Computed values

Crystal	Symmetry	Case	Theory	Result
α-lithium hexahydroaluminate	-	-	DFT-HSE06	calculated smallest direct band-gap energy Eg,dir 4.91 eV
LiAuBr₄	C2/c, no. 15	-	HSE06+D3	calculated smallest direct band-gap energy Eg,dir 2.10 eV; calculated Eg (with SOC) 1.87 eV; calculated density 5.48 g/cm^3; formation energy ΔEcp relative to the most competing phases -31 meV atom⁻¹
Mg₃Cr₂N₆	P1, no. 1	-	DFT-HSE06	calculated smallest direct band-gap energy Eg,dir 1.74 eV
Zr2I3Br	Cm	-	DFT-HSE06	calculated smallest direct band-gap energy Eg,dir 0.81 eV
KNbV₂O₈	R3̄, no. 148	no spin	DFT-r2SCAN	calculated smallest direct band-gap energy Eg,dir 3.32 eV
potassium tetrafluoromanganate(III) (KMnF₄)	Fdd2, no. 43	-	DFT-HSE06	calculated smallest direct band-gap energy Eg,dir 4.63 eV
RbCdZrF₇	P2₁/m, no. 11	-	DFT-HSE06	calculated smallest direct band-gap energy Eg,dir 7.81 eV
Ba₄CrO₅	P4/nmm, no. 129	-	r2SCAN+U	calculated smallest direct band-gap energy Eg,dir 0.61 eV
vacancy-ordered double perovskite rubidium hafnium chloride	Fm3̄m, no. 225	-	r2SCAN0	calculated smallest direct band-gap energy Eg,dir 6.55 eV; calculated density 3.54 g/cm^3; formation energy ΔEcp relative to the most competing phases -103 meV atom⁻¹
Bi3IrS6	R3	-	DFT-HSE06	calculated smallest direct band-gap energy Eg,dir 1.50 eV
KUS₂	R3̄m, no. 166	-	r2SCANh	calculated smallest direct band-gap energy Eg,dir 0.71 eV; calculated density 5.05 g/cm^3
CoFe₃O₆	P1̄, no. 2	-	r2SCAN+U	calculated smallest direct band-gap energy Eg,dir 1.29 eV
AgInSiTe₄	I4̄, no. 82	-	DFT-HSE06	calculated smallest direct band-gap energy Eg,dir 2.09 eV
CsAg₂I₃	Cmcm, no. 63	-	DFT-HSE06	calculated smallest direct band-gap energy Eg,dir 3.31 eV
Li₃AuO	Pm3̄m, no. 221	-	DFT-HSE06	calculated smallest direct band-gap energy Eg,dir 1.09 eV
FrSrSb	P6₃/mmc, no. 194	-	DFT-HSE06	calculated smallest direct band-gap energy Eg,dir 1.21 eV